First-principles data

Within r2SCAN, N on O's site next to Si on La's site in hexagonal La2O3 [P-3m1] (charge -2, on the O site with 6 La at 2.73 Å) (remark: such values missed their lab check, which had only other elements) is found to have an initial-state La 3d binding-energy shift from the perfect crystal (one atom 3.0 Å from the defect's centre) of -0.20 eV, an initial-state La 3d binding-energy shift from the perfect crystal (mean over 2 atoms 3.1 Å from the defect's centre, the lower in value of 2 sorts there) of -0.43 eV, an initial-state La 3d binding-energy shift from the perfect crystal (one atom 3.1 Å from the defect's centre, the higher in value of 2 sorts there) of -0.18 eV, an initial-state La 3d binding-energy shift from the perfect crystal (one atom 4.1 Å from the defect's centre) of -0.38 eV and an initial-state La 3d binding-energy shift from the perfect crystal (one atom 5.8 Å from the defect's centre) of -0.55 eV.